CdLiNp2O8 (C2/m) by DFT-r2SCAN => formation energy from the elements -2.5 eV per atom
Ag2Hf (I4/mmm) by DFT-r2SCAN => formation energy from the elements 0.0 eV per atom
Ba4Bi6In5 (Cmc2_1) by r2SCAN+rVV10 => formation energy from the elements -0.6 eV per atom
Ge2PtRhSr (P4/nmm) by DFT-r2SCAN => formation energy from the elements -0.8 eV per atom